We ran CCSD(T)//ωB97X-D3(BJ) on dissociative electron attachment to gas-phase B(CF3) giving CF3⁻ and B (remark: not checked against measurements) and found that its thermochemical threshold at 0 K is 1.61 eV. When electron-impact dissociative attachment of CrOCl3 gas forming CrOCl2 and Cl⁻ is calculated with PBE0-D3(BJ)//ωB97X-D3(BJ) (remark: not checked against measurements), the thermochemical threshold at 0 K is -1.37 eV. We ran B2GP-PLYP-D3(BJ)//ωB97X-D3(BJ) on electron-impact ion-pair formation from gas-phase ZnCl2 giving ZnCl⁺ and Cl⁻ (remark: not checked against measurements) and found that its thermochemical threshold at 0 K is 9.72 eV. When electron-attachment-induced NO loss from gas-phase W(CO)2(NO) giving W(CO)2⁻ is calculated with PBE0-D3(BJ)//ωB97X-D3(BJ) (remark: not checked against measurements), the thermochemical threshold at 0 K is 1.75 eV.